compound & symmetry & case & functional & remark & result \\
\hline
manganese aluminum silicide (MnAlSi) & I4mm, No. 107 & - & DFT-HSE06 & without LO-TO splitting & ω$_{max}$(Γ) 527 cm-1 \\
zirconium aluminum germanide (ZrAl$_2$Ge) & I4/mmm, No. 139 & - & DFT (LDA) & - & volume 17 A^3/atom \\
Nb$_2$Fe intermetallic & P$\bar{3}$m1, No. 164 & at 2.5 GPa & DFT-r2SCAN & - & lattice parameter a 4.402 Å; c 5.393 Å; density 8.867 g/cm3; nearest-neighbor distance averaged over all atoms 2.636 Å; average nearest-neighbor distance at the 8-coordinate Nb site 2.699 Å \\
Co$_4$Ni intermetallic & Immm, No. 71 & +2.4% biaxial strain in the (100) plane & MS0 & - & N(E) within ~0.2 eV of E$_F$ 0.636 states/eV per atom; spin polarization near E$_F$ -52.03 %; largest atomic spin magnetic moment 1.781 μB \\